Simulation summary

[r2SCAN (on a learned potential's structures, which DFT didn't relax again where its forces were small, with any size correction from that potential's own relaxations)] Be₃LiBO₅ (P2₁, no. 4), ion: Li, by: vacancy, directions: 1: Em(V_Li) along the lowest-barrier path = 2.23 eV